Calculated properties

Ge$_4$S$_4$Te$_3$Se, freestanding sheet by LDA -> calculated band gap 0.0 eV
IrPt, (010)-oriented slab, about 8 Å thick by PBEsol -> calculated band gap 0.0 eV
Au$_2$Cu$_2$In$_3$Sn (P3m1) by LDA -> calculated band gap 0.0 eV
rutile vanadium(IV) oxide (001) (P4$_2$/mnm), 4.1 Å film by revPBE -> calculated band gap 0.0 eV; vs measured: bulk VO2 (phase not stated): optical gap = 0.6 eV (threshold of d-d transitions, semiconducting phase, optical absorption)